First-principles data

Calculations on DyCoAl4Si2 (space group P4/mmm) with r2SCAN (remark: 4f levels left out) yield a theoretical bandgap of 0.0 eV.
Calculations on trigonal Mn2LaO6 (space group P-31m) with r²SCAN+U yield a net magnetization of 0.6 μB/atom.
With the study of a defect in HSE06 (on r²SCAN's structures), we obtain for La on Sr's site in scheelite SrWO4 (space group I41/a) a dopant donor level below the CBM (HSE06) of 0.90 eV and a distance of the deepest charge transition level from the closer band edge, calculated with HSE06 of 0.90 eV.
Calculations on the NC–Si(NH)–O–Si–Br surface dimer under −1% strain with VASP (PBE, half hole) yield a nitrogen 1s binding-energy shift ΔEB of -0.71 eV, a Si 2p XPS shift of the left-hand atom of 1.56 eV and a Si 2p core-level shift of the right atom of 1.54 eV.